First-principles data

a shorted capacitor of tetragonal (P42/nmc) ZrO2 (100) between Pt(110) electrodes, 8 cation planes thick, clamped to the polar phase's lattice, pseudocubic indices, fourfold axis in the plane along the polar phase's long axis, fcc Pt strained to fit the film, abrupt single-domain model | LDA on r2SCAN+rVV10 geometries (remark: not checked against measurements; the electrode is strained by up to 5.3%; an electrode reconstructed; an electrode reconstructed in the reference capacitor) | relative energy E_rel (reference: same electrode/film/electrode stack with a polar film) 36 meV per formula unit | combined interface and field term in the energy relative to the polar-film capacitor 0.03 J/m^2